Formula	Symmetry	System	Theory	Surface energy [J/m2]
Li2CaAg2As2	R-3m	(10-11) surface, 7.5 Å film	DFT (r2SCAN)	0.83